{"compound": "β-Ga2O3 (C2/m) containing Nb_Ga defects at 9.5×10²⁰ cm⁻³ (2.5% of all Ga sites)", "system": "charge-neutral periodic doping, site bonded to 6 oxygen atoms, cell fixed to the undoped r2SCAN lattice, dopant site symmetry m, no spin-orbit interaction", "method": "DFT-r2SCAN", "remark": "not checked against measurements; dopant states pin the Fermi level, so the carrier count is an estimate", "mean energy of the minority-spin Nb d level in the conduction band (above the valence band edge) [eV]": 4.84, "bottom of the minority-spin Nb d level in the conduction band (above the valence band edge) [eV]": 4.62, "top of the minority-spin Nb d level in the conduction band (above the valence band edge) [eV]": 5.16, "filling of the minority-spin Nb d level in the conduction band [%]": 0.0, "share on Nb of the minority-spin Nb d level in the conduction band [%]": 68}